Calculated properties

potassium silicide (KSi) in P4̄3n, no. 218 | r²SCAN | Pugh's ductility index (B/G): 1.85 | v_l: 4.16 km s⁻¹ | S-wave velocity V_S: 2.33 km s⁻¹ | mean sound speed: 2.60 km s⁻¹ | Debye temperature θ_D: 245 K | minimum lattice thermal conductivity: 0.49 W m-1 K-1
Y₂Zr₃Ga₄ in P2₁/c, no. 14 | r²SCAN | maximum ρλ over the transport axes: 52.6 ×10⁻¹⁶ Ω m² | degree of transport spin polarisation: 60 %